Calculated properties

We ran r²SCAN with HSE06 band edges on the PtSi/Si (001) metal-semiconductor junction, with Li segregation (remark: this method failed its lab check) and found that its electron barrier is 0.75 eV and its hole barrier is 0.37 eV.
We ran r²SCAN with HSE06 band edges on the LaSi/Ga2AsSb (001) metal-semiconductor junction (remark: this method failed a lab check: a barrier's change between two contacts on one III–V crystal; this method failed a lab check: a barrier's change between two nitrides or other such compounds on Si or Ge) and found that its electron barrier is -0.20 eV and its hole barrier is 0.61 eV.
We ran r²SCAN with HSE06 band edges on the La/4H-SiC (000-1) metal-semiconductor junction (remark: this method failed its lab check) and found that its electron barrier is 2.08 eV and its hole barrier is 1.05 eV.
When 1T'-MoTe2 (001) on top of β-SiB3 (010) is calculated with r²SCAN+rVV10 with HSE06 band edges (remark: this method failed a lab check: a barrier's change between two metals on one substrate), the electron barrier is 0.63 eV and the hole barrier is 1.56 eV.
We ran r²SCAN+rVV10 with HSE06 band edges on 1T'-MoTe2 (001) on top of hexagonal WS2 (0001) (remark: this method failed a lab check: a barrier's change between two metals on one substrate) and found that its electron barrier is 0.85 eV and its hole barrier is 0.66 eV.
When tetragonal NbAs (101) on top of orthorhombic CaNb2O4 (010) is calculated with r²SCAN+rVV10 with HSE06 band edges (remark: this method failed a lab check: a barrier's change between two metals on one substrate), the electron barrier is 2.06 eV and the hole barrier is 0.04 eV.
When α-Ti3AlC2 (0001) on top of half-Heusler LiAlSi (110) is calculated with r²SCAN+rVV10 with HSE06 band edges (remark: this method failed a lab check: a barrier's change between two metals on one substrate), the electron barrier is 0.07 eV and the hole barrier is 0.39 eV.
When MAX-phase Ti2AlN (0001) on top of tetragonal Ca2ZnN2 (001) is calculated with r²SCAN+rVV10 with HSE06 band edges (remark: this method failed a lab check: a barrier's change between two metals on one substrate), the electron barrier is 1.05 eV and the hole barrier is 0.54 eV.
When the ZrSiO4 (100) (zircon structure)/TiN (001) interface is calculated with r²SCAN+rVV10 with HSE06 band edges, the electron barrier is 1.18 eV.
We ran r²SCAN+rVV10 with HSE06 band edges on hexagonal Sm (0001) on top of rhombohedral LiTaO3 (11-20) (remark: this method failed a lab check: a barrier's change between two metals on one substrate; 4f levels left out) and found that its electron barrier is 0.54 eV and its hole barrier is 4.70 eV.
When amorphous CaO on GaAs is calculated with r²SCAN with hybrid band edges (remark: a learned potential made the glass; this method failed its lab check), the electron barrier is 1.295 eV and the hole barrier is 2.241 eV.
We ran r²SCAN with HSE06 band edges on the ScPd/GaN (10-10) metal-semiconductor junction (remark: this method failed its lab check) and found that its electron barrier is 0.58 eV and its hole barrier is 2.57 eV.
We ran r²SCAN with HSE06 band edges on the Pt/Ge (110) metal-semiconductor junction and found that its electron barrier is 0.62 eV and its hole barrier is 0.03 eV. As measured, Pt on Ge has a Schottky barrier for electrons of 0.57 eV (single crystal, (100) face, n-type, sputtered Pt, ideality factor 1.08, I-V).
We ran r²SCAN with HSE06 band edges on Ni2P on GaN(10-10) (remark: this method failed its lab check) and found that its electron barrier is 1.21 eV and its hole barrier is 1.94 eV.
We ran r²SCAN with HSE06 band edges on the NiZn/Ga2AsSb (110) metal-semiconductor junction (remark: this method failed its lab check) and found that its electron barrier is 0.12 eV and its hole barrier is 0.29 eV.
We ran r²SCAN+rVV10 with HSE06 band edges on orthorhombic NbB (001) on top of trigonal Si3N4 (10-10) (remark: this method failed a lab check: a barrier's change between two metals on one substrate) and found that its electron barrier is 4.31 eV and its hole barrier is 1.84 eV.
When the YF3 (111) (β-YF3 structure)/Zn (0001) interface is calculated with r²SCAN+rVV10 with HSE06 band edges, the electron barrier is 3.99 eV.
We ran r²SCAN with hybrid band edges on amorphous Dy0.9Si0.1O1.55 on 4H-SiC (remark: a learned potential made the glass; this method failed a lab check: barrier for electrons; 4f levels left out) and found that its electron barrier is 0.366 eV.
We ran r²SCAN+rVV10 with HSE06 band edges on cubic ZrN (100) on top of cubic La2O3 (110) (remark: this method failed a lab check: a barrier's change between two metals on one substrate) and found that its electron barrier is 0.43 eV and its hole barrier is 4.48 eV.
We ran r²SCAN with HSE06 band edges on LaRh2 on ZnO(10-10) (remark: this method failed its lab check) and found that its electron barrier is -0.41 eV and its hole barrier is 2.91 eV.
When B2 YAg (110) on top of monoclinic As2Se3 (010) is calculated with r²SCAN+rVV10 with HSE06 band edges (remark: this method failed a lab check: a barrier's change between two metals on one substrate), the electron barrier is 1.37 eV and the hole barrier is 0.59 eV.
When the LiYF4 (101) (scheelite structure)/Cu (001) interface is calculated with r²SCAN+rVV10 with HSE06 band edges, the electron barrier is 3.89 eV.
When orthorhombic NiGe (001) on top of tetragonal Ba2HfS4 (001) is calculated with r²SCAN+rVV10 with HSE06 band edges (remark: this method failed a lab check: a barrier's change between two metals on one substrate), the electron barrier is -0.25 eV and the hole barrier is 1.88 eV.
When the Ta2B/GaN (10-10) metal-semiconductor junction is calculated with r²SCAN with HSE06 band edges (remark: this method failed its lab check), the electron barrier is 0.37 eV and the hole barrier is 2.78 eV.